Calculated properties

compound	symmetry	system	method	remark	result
PbGeAs2	P-4m2	-	r²SCAN	-	electronic density of states near the Fermi level (within about 0.2 eV) 0.397 states/eV per atom; mean Fermi speed 5.595 10⁵ m/s
AuAg	P4/nmm	-	r²SCAN	-	electronic density of states near the Fermi level (within about 0.2 eV) 0.266 states/eV per atom; total-energy difference E − E_P21/m 43.04 meV atom⁻¹
intermetallic URuGa5	P4/mmm	-	TM	not the ground state	electronic density of states near the Fermi level (within about 0.2 eV) 0.752 states/eV per atom; spin polarization near the Fermi level 18.05 %; highest spin magnetic moment among all atomic sites 1.721 μB
Zn2SnSiBi4	I-4	-	WC	-	electronic density of states near the Fermi level (within about 0.2 eV) 0.078 states/eV per atom
B2 iron monosilicide	-	[001] axis strained uniaxially by -0.5%	MS2	-	electronic density of states near the Fermi level (within about 0.2 eV) 0.086 states/eV per atom; ΔE vs. the undeformed cell 0.138 meV atom⁻¹; applied uniaxial stress (σ > 0 for tension) -2.453 GPa
zinc indium arsenide Zn2InAs2	I4/mmm	-	r2SCAN-L	-	electronic density of states near the Fermi level (within about 0.2 eV) 0.342 states/eV per atom
intermetallic TaMoPt4	Pmmm	fixed VMoPt4 cell	r²SCAN	-	electronic density of states near the Fermi level (within about 0.2 eV) 0.520 states/eV per atom
VCo2PdN	P4/mmm	-	GGA-PBEsol	-	electronic density of states near the Fermi level (within about 0.2 eV) 1.145 states/eV per atom; spin polarization near the Fermi level -26.99 %; highest spin magnetic moment among all atomic sites 0.951 μB
platinum nickel palladium silicide Pt5NiPdSi2	I-4m2	+1% (001) biaxial strain	rMS-RPBEl	-	electronic density of states near the Fermi level (within about 0.2 eV) 0.682 states/eV per atom
intermetallic Sc2TaMn	Imm2	-	r²SCAN	-	electronic density of states near the Fermi level (within about 0.2 eV) 0.780 states/eV per atom; mean Fermi speed 2.969 10⁵ m/s; G_VRH 59.66 GPa; Hill Young's modulus E_H 150.8 GPa; ν_VRH 0.264; longitudinal wave speed c_L in a polycrystal 5.042 km/s
AlAsS2	P2/c	at p = 1.5 GPa	vdW-DF3-opt2	-	electronic density of states near the Fermi level (within about 0.2 eV) 0.165 states/eV per atom
tin titanium hydride SnTiH6	Fm-3m	-	rSCAN	-	electronic density of states near the Fermi level (within about 0.2 eV) 0.784 states/eV per atom; spin polarization near the Fermi level 98.70 %; highest spin magnetic moment among all atomic sites 1.298 μB